First-principles data

According to r2SCAN+rVV10, a substrate-free HfO2 film 12 cation layers thick, cut parallel to the (101) plane of the non-polar Pbcn crystal (indexed on a 4.9 × 5.7 × 5.2 Å cell, bare) (remark: the same calculation in HSE06 missed its lab check; the k-mesh can miss a band edge) has a depth of the bulk valence band maximum below the average of the two surface vacuum levels of 7.27 eV.
At the HSE06 on r2SCAN+rVV10 geometries level, an isolated slab with 6 metal-atom layers built from bulk P21/c Hf0.5Zr0.5O2 in the (001) orientation (Hf and Zr in alternate planes, with 1 H2O taken up on each face per 27 Å² cell) (remark: this method missed its lab check; sensitive to the arrangement of H; the k-mesh can miss a band edge) shows an ionization energy (IE) from the bulk VBM to the higher of the two faces' vacuum levels of 7.86 eV and a bulk-referenced IP of the surface with the lower vacuum energy of 7.76 eV.
According to one-shot HSE06 on r2SCAN+rVV10 orbitals and geometries, a freestanding (011)-oriented ZrO2 thin film 8 cation layers thick, cut from the ferroelectric orthorhombic Pca2_1 phase (polar axis c, with 1 × (F⁻ added on the positive face and H⁺ added on the negative face) per 38 Å² cell) (remark: this method missed its lab check; sensitive to the arrangement of H; the k-mesh can miss a band edge) has an ionization energy from the bulk VBM at the positive polar surface of 9.24 eV and a bulk-referenced ionization potential of the negatively polarized surface of 6.86 eV.